DFT results

Q: What does GGA-PBE give for Hf2TiN3 (space group P-3m1)?
A: The ΔH_f is -1.73 eV/atom.

Q: What does SevenNet-l3i5 (machine-learned potential) give for HfSe (space group P-6m2, No. 187)?
A: The ΔH_f is -1.16 eV/atom.

Task: estimate the vdW-DF result for Cd6Te4SSe (space group Cm).
Answer: ΔH_f -0.54 eV/atom

Q: What does GGA-PBEsol give for Mn2Sb (space group P4/nmm, No. 129) (remark: not the ground state)?
A: The ΔH_f is 0.12 eV/atom.
In experiments on it, the formation enthalpy is -7.8 kcal/mol (298 K).